Calculated properties

Q: What does GGA-PBE give for LiB6 (space group F-43m, no. 216)?
A: The V/N is 8 Å^3/atom.

Task: estimate the r2SCAN+rVV10 result for TlCa2TaO6 (space group P21/c, no. 14).
Answer: V/N 13 Å^3/atom